compound, symmetry, case, method, remark, result
Pt2PdAu9, "P4/mmm, No. 123", "Cu substituting for Au (CuAu) (site 2 of 4), sublattice concentration 1/18", r²SCAN, -, density of states within about 0.4 eV of the Fermi energy 0.394 states/eV per atom
MnSe2O5, "C2/c, No. 15", -, HISS, -, highest spin magnetic moment among all atomic sites 4.483 μ_B
TaNbMnB4(010) surface, "Imm2, No. 44", 6.4 Å slab, r²SCAN, doubtful, surface energy 3.5 J m⁻²
ScZrNi4Al2, "P-6m2, No. 187", "Ga substituting for Al (GaAl), doped with 12.5% gallium", r²SCAN, "doubtful: differences from other cells or methods may come from unequal k-meshes, smearings or other settings", density of states within about 0.4 eV of the Fermi energy 0.615 states/eV per atom
NbCoNi3Ag, "R3m, No. 160", -, HSE, doubtful: it includes the strain energy of another functional's geometry, ΔHf 0.1 eV/atom
magnesium titanate(010) surface, "P-1, No. 2", 9.7 Å slab, PBEsol+U, -, E_vac − E_CBM 3.5 eV
InBi, I4/m, "(100) surface, 12.0 Å film", r²SCAN, -, density of states within about 0.2 eV of the Fermi energy 0.546 states/eV per atom
ZrTi2SnSe8, P2/m, "sheet, 1 layer", rev-vdW-DF2, -, ΔHf -0.9 eV/atom